First-principles data

MgZnGe2O6 [Cm] was studied in SCAN (remark: doubtful: it includes the strain energy of another functional's geometry), where its enthalpy of mixing ΔH_mix from the Cm end members MgGeO3 and ZnGeO3 equals 9.541 meV/atom.